First-principles data

Q: What does HSE06 on r²SCAN geometries give for a Ga atom (with a share of the trapped electrons; neighbours O at 1.89, 1.91 and 1.94 Å; nearest metal Zn at 2.55 Å; 1.39 Å from the defect) at an O vacancy (charge 0; the missing O was bonded to 2 In, 1 Ga and 1 Zn; nearest metals Ga at 1.4 Å, Zn at 1.6 Å, In at 2.5 Å, In at 2.9 Å and Ga at 3.1 Å) in amorphous InGaZnO4 with a low mass density of 5.53 g cm⁻³ (remark: such values missed their lab check; a learned potential made the glass; the sign means little, as η is near 1)?
A: The ⁷¹Ga quadrupolar coupling constant C_Q is 16.4 MHz and the electric-field-gradient (EFG) asymmetry η is 0.90.

Task: estimate the harmonic transition-state theory on rev-vdW-DF2 result for the reaction CCHCHCHC* → CHCHCHC* + C* on Ru(0001) (remark: this method missed its lab check on barriers).
Answer: log10 of the forward rate coefficient in s⁻¹ at 200 °C -4.2, log10 of the forward rate coefficient in s⁻¹ at 300 °C -1.2, log10 of the forward rate coefficient in s⁻¹ at 400 °C 0.9 and log10 of the reverse rate constant in s⁻¹ at 300 °C, per site at unit coverages 0.7

Q: What does r²SCAN on r²SCAN+rVV10 geometries give for a surface O atom (bonded to 5 Al; 2.2 Å below the adsorbate-free surface's top heavy atom; one of 2 alike) beside reacted AlHMe2 (split into CH3Al (on O), H (on Al) and CH3 (on Al)) on clean α-Al2O3(0001) slab (areal coverage of 0.73 per square nanometer) (remark: other products may be lower)?
A: The O Bader charge (ground state) is -1.70 e, the Bader charge of O with the core hole (hole charge included) is -0.99 e and the spread of the O 1s initial-state shifts across like atoms (highest minus lowest) is 0.13 eV.

Task: estimate the r²SCAN result for As_N at the (11-20) prismatic stacking fault in AlN (P6_3mc, no. 186) (1/2[1-101] shift, net charge 0 in units of the elementary charge) (remark: not checked against measurements).
Answer: E_seg at the site nearest the fault plane, negative for binding -0.778 eV

Task: estimate the r²SCAN+rVV10 result for a surface N atom (bonded to H and 2 Si; 0.3 Å below the adsorbate-free surface's top heavy atom) beside reacted H2S (split into SH (on Si) and H (on N)) on pristine (0001) facet of β-phase Si3N4 (areal coverage of 0.67 per square nanometer) (remark: the surface is metastable, as it has a lower form; other products may be lower).
Answer: nitrogen–hydrogen bond length 1.01 angstrom, shortest N–Si bond 1.71 angstrom and maximum bond distance r_max(N–Si) 1.72 angstrom

Q: What does HSE give for the Cl-terminated Si dangling bond (Si2O≡Si-Cl) near the HfO2/Si(001) interface (depth 0.5 Å in the Si, upper (001) face against HfO2, interface 1) (remark: one site in one model; the site was built around H, so may be tight; a lower structure may be missing; the passivant also bonds to other atoms; not checked against measurements)?
A: The energy gain on capture of a free Cl atom (positive if bound) without change of the charge state 0 is 3.80 eV, the Cl detachment energy to a free atom (electron chemical potential at the Si valence band top, positive if bound) is 3.51 eV, the Cl binding energy with respect to the isolated atom, Fermi energy at the centre of the Si band gap (positive if binding is favourable) is 3.80 eV and the E_b vs. free Cl atom (E_F = E_C of Si, positive if bound) is 3.70 eV.

Task: estimate the r²SCAN on HSE06 geometries result for Hf-site Mn (Mn_Hf) in monoclinic HfO2 (P2_1/c, no. 14) (charge 0, spin 3/2, about C1 symmetry, nucleus: O with 1 Mn at 2.03 Å and 3 Hf at 2.16 to 2.27 Å, 2.03 Å from the atom with the most spin) (remark: in a test radical the isotropic part was over 25% off the all-electron value).
Answer: isotropic ¹⁷O HFCC 0.21 MHz and anisotropic ¹⁷O hyperfine coupling constant b (A∥ = a + 2b) 1.75 MHz

Q: What does r²SCAN+rVV10 give for layered hexagonal (held flat) ZnO with Mg on 50% of the cation sites (clamped to the wurtzite phase's (0001) plane at +3% biaxial strain, one quasi-random Zn24Mg24O48 cell)?
A: The Q_Bader(Zn), mean is 1.29 e, the Q_Bader(Mg), mean is 1.74 e and the Q_Bader(O), mean is -1.52 e.